We ran revTPSS on Na3TeF [Pm-3m] (+1% isotropic strain within the (001) plane) and found that its hole mass (harmonic mean over directions) is 0.795 m_e, its energy relative to the unstrained cell is -0.014 meV/atom and its mean in-plane stress, positive in tension is 0.665 GPa.

When InMgRbTe2 [Cmme] is calculated with PET-MAD-S 1.6 (machine-learned potential), the lowest optical phonon at the zone centre (negative if imaginary) is -31.78 cm⁻¹.

We ran PBEsol+DMFT on orthorhombic Al6Mn (ε_[001] = -0.75%, uniaxial) and found that its largest lasting moment of a d shell in the paramagnet is 0.232 μB, its largest instantaneous moment of a d shell is 1.887 μB and its mass enhancement of the quasiparticles is 1.209.

When NiSn2SrF8 [P2/m] is calculated with HISS (remark: doubtful), the hole mass (harmonic mean over directions) is 1.233 m_e.

When Ge2MnSe4 [C2/m] (120° spin-spiral state) is calculated with PBEsol (remark: doubtful), the energy relative to the parallel start is 15.64 meV per Mn atom.

When Zn3Hg2S2Te3 [R3m] (ε_[1-100] = +1.5%, uniaxial) is calculated with MACE-MPA-0 (machine-learned potential), the volume is 28.8 Å³/atom.

When Ni5Mn4 [I4/mmm] is calculated with HSE03 (remark: not the ground state; doubtful), the density of states within about 0.2 eV of the Fermi level is 0.592 states/eV per atom.

When CdGa2S2Se2 [P1] is calculated with PBEsol, the shear modulus (Hill average) is 21.35 GPa, the Young's modulus (Hill average) is 54.07 GPa, the Poisson's ratio (Hill average) is 0.266, the longitudinal speed of sound in a polycrystal is 3.763 km/s and the transverse speed of sound in a polycrystal is 2.123 km/s.

When GaRuV [P63/mmc] (constrained to the VNiGa lattice) is calculated with r²SCAN+rVV10, the calculated band gap is 0.00 eV.

When LaEuTi2O6 [P4/mmm] is calculated with PBEsol, the formation energy is -3.34 eV/atom.

When BiNbO4 [P-1] (-0.5% biaxial strain in the (010) plane) is calculated with PBEsol (remark: doubtful), the hole mass (harmonic mean over directions) is 1.265 m_e.

We ran r2SCAN on CrCdO6I [P-31m] and found that its density is 5.682 g/cm³, its mean distance to the nearest neighbour is 2.012 Å, its lattice constant a is 5.225 Å and its lattice constant c is 9.573 Å.

We ran r²SCAN+D3(BJ) on TaW3Se8 [Imm2] and found that its density is 9.050 g/cm³, its mean distance to the nearest neighbour is 2.538 Å, its lattice constant a is 3.341 Å, its lattice constant b is 25.91 Å, its lattice constant c is 5.784 Å and its mean distance from the Ta site to its 6 nearest neighbours is 2.566 Å.

We ran PBEsol on SrGeF [R-3m] (sheared by +2.25% between the [1-100] and [11-20] axes) and found that its electron effective mass is 0.08 m_e.

When PbSnMgSe3 [I4mm] is calculated with HSE06, the calculated smallest direct gap is 0.840 eV and the hole mass (harmonic mean over directions) is 0.207 m_e.

We ran r2SCAN on SnAg2GeSi2P6 [P1] (P1 atomic arrangement with 71% mixed pairs) and found that its volume is 21.0 Å³/atom.

When AlYSc2N4 [Cmm2] is calculated with PET-OMat-S (machine-learned potential), the highest zone-centre vibration of the computed cell is 645.2 cm⁻¹ and the energy relative to the P4mm order is -32.76 meV/atom.

We ran r2SCAN on AgCuBa2Sb2 [P-6m2] (ε_[11-20] = -1%, uniaxial) and found that its energy relative to the unstrained cell is 0.889 meV/atom and its uniaxial stress, positive in tension is -0.875 GPa.

We ran PBEsol on CoMnS3 [P21/m] and found that its formation energy is -0.59 eV/atom.

We ran r2SCAN on M'-TaLuO4 [P2/c] and found that its formation energy is -3.55 eV/atom.

We ran r2SCAN on ZrGe2Si3N8 [Pm] (remark: doubtful) and found that its hole mass (harmonic mean over directions) is 1.443 m_e.

When Al3PtTa2 [R-3m] is calculated with PBEsol, the volume is 15.3 Å³/atom.

When MoTiY2CSi2 [P1] is calculated with HSE06, the calculated band gap is 0.00 eV.

We ran PBEsol on Ru2BaGe2 [Fddd] (6 GPa) and found that its volume is 19.9 Å³/atom.